First-principles data

Task: estimate the r²SCAN result for CaAuScS3 (Cmcm).
Answer: shortest Au–S distance 2.30 angstrom, shortest Sc–S distance 2.59 angstrom and shortest Ca–S distance 2.76 angstrom

Task: estimate the r2SCAN+U+rVV10 shifted to the HSE06 gap result for RbFeCl4 (Pnma).
Answer: refractive index n along [100] at λ = 589 nm 1.79, refractive index nb at 589 nm 1.77 and refractive index along the c axis at 589 nm 1.78

Q: What does r2SCAN+U give for La2MnVO6 (P2_1/c)?
A: The electric field gradient (EFG) Vzz at lanthanum nuclei is -11.9 ×10²¹ V/m², the EFG asymmetry parameter η at the La site is 0.21, the size of the La NMR quadrupolar coupling CQ is 59.1 MHz, the highest La NQR frequency is 12.6 MHz, the electric field gradient (EFG) Vzz at manganese nuclei is 1.45 ×10²¹ V/m² and the EFG asymmetry parameter η at the Mn site is 0.05.

Q: What does r²SCAN give for YbP (Fm-3m)?
A: The bare conduction-electron plasma energy Ep is 3.56 eV, the lowest volume plasmon energy Ep is 13.48 eV, the opaque-surface solar absorptance α_sol is 55 %, the VLT (10 nm film) is 56 % and the mean imaginary part of the interband dielectric function from 800 to 2500 nm is 16.

Q: What does r²SCAN give for Na2LaTcN4 (Pmn21)?
A: The energy separation between the two highest valence bands is 0.00 eV.

Task: estimate the r²SCAN result for Ga5P3Te2S (Pmm2).
Answer: average volume per atom 23.6 Å³/atom

Q: What does r2SCAN shifted to the HSE06 gap give for Cs2MgZnF6 (R-3m)?
A: The n∞ is 1.52, the ε∞ is 2.31, the refractive index at a wavelength of 589 nm is 1.53, the birefringence in the long-wavelength limit is 0.002, the Δn at 589 nm is 0.002 and the reciprocal dispersive power is 95.

Q: What does r²SCAN give for Sr2Ti2As2OF2 (I4/mmm)?
A: The Pugh's ratio B/G is 1.66, the P-wave velocity VP is 5.44 km/s, the vt is 3.14 km/s, the mean sound speed is 3.49 km/s, the characteristic Debye temperature Θ is 398 K and the amorphous limit of the lattice thermal conductivity is 0.96 W/(m·K).

Q: What does r²SCAN give for ThPt3Si (I4mm)?
A: The plasma energy ħω_p is 3.63 eV, the square root of the mean-square Fermi velocity is 5.12 ×10⁵ m/s, the resistivity–mean free path product (ρλ) is 19.9 ×10⁻¹⁶ Ω m², the smallest principal plasma frequency is 3.54 eV, the maximum plasma frequency is 3.68 eV and the product of resistivity and electron mean free path along the most favourable axis is 18.4 ×10⁻¹⁶ Ω m².

Task: estimate the HSE result for Li6CuB4O10 (P-1).
Answer: calculated electronic band gap 3.97 eV

Task: estimate the r²SCAN result for Sc4Cu3Ga (R-3m).
Answer: mean imaginary part of the interband dielectric function from 800 to 2500 nm 12

Q: What does r²SCAN give for LaCo2Ga2B (P4/mmm)?
A: The magnetization M is 0.30 μ_B/atom.

Task: estimate the r²SCAN result for Zr8NS2 (C2/m).
Answer: interband imaginary permittivity ε″ at 0.5 eV 77, interband imaginary permittivity ε″ at 0.75 eV 49, interband imaginary permittivity ε″ at 1 eV 34, interband imaginary permittivity ε″ at 1.25 eV 32, interband imaginary permittivity ε″ at 1.5 eV 27 and interband imaginary permittivity ε″ at 2 eV 22

Measurements on Nb2F5 (Im-3m) find a density of 4.91 g/cm³ (cubic).
Task: estimate the r²SCAN result for Nb2F5 (Im-3m).
Answer: modulus of rigidity (G) 36.0 GPa, Young's modulus 93.1 GPa, Poisson coefficient 0.29, mass density 5.07 g/cc, B 74.8 GPa and elastic anisotropy (universal index) 1.7

Task: estimate the r2SCAN+rVV10 result for Rb2ZnGeS4 (Fddd).
Answer: electric field gradient (EFG) Vzz at sulfur nuclei 12.3 ×10²¹ V/m², EFG asymmetry parameter η at the S site 0.74, size of the S NMR quadrupolar coupling CQ 20.6 MHz and highest S NQR frequency 11.2 MHz

Task: estimate the r²SCAN result for Nb4SiB (P4/mcc).
Answer: interband imaginary permittivity ε″ at 3 eV 20 and interband imaginary permittivity ε″ at 5 eV 12